Compound, Case, Method, Shortest Si(adsorbate)-N(surface) bond length [Å]
SiH2(NMe2)2 adsorbed on bare TiN(100), "coverage 0.86 per nm², intact", vdW-DF2, 1.77